Calculated properties

| Formula | System | Method | Remark | d(Si–C) at the TS (bond formed) [Å] | d(Cl–C) at the TS (bond formed) [Å] | TS bond length of the Si–Cl bond that is cleaved [Å] | Lower bound on the TS imaginary frequency [1/cm] |
|---|---|---|---|---|---|---|---|
| 4H-SiC(000-1) that is otherwise covered with H | reaction SiH3Cl(g) → SiH3* + Cl* (dissociative adsorption) at two neighbouring top atoms (bare C and bare C), A = 0.98 nm² per surface cell | r²SCAN+rVV10 | its electronic state is in doubt | 2.26 | 3.31 | 2.08 | 257 |